Calculated properties

Calculations on an In atom (with a share of the trapped electrons; neighbours O at 2.15, 2.17, 2.20, 2.21 and 2.39 Å; nearest metal In at 2.87 Å; 6.51 Å from the defect) at interstitial H (charge -1; as a hydroxyl; nearest metals Ga at 2.4 Å, Ga at 2.4 Å, In at 3.0 Å, In at 3.0 Å and Zn at 3.3 Å) in amorphous mixed oxide of indium, gallium and zinc in the atomic proportions 3:1:1 with HSE06 ΔSCF on r2SCAN geometries (remark: not checked against measurements; a learned potential made the glass; metals trap two of the electrons, and in HSE06 such forms are almost never as stable as charge +1; includes a lasting rearrangement of the glass; without the cell's charged background, about 0.2 eV higher per unit of positive charge) yield an In 3d core-level shift (CLS) from the mean In binding energy in the pristine film of -0.37 eV.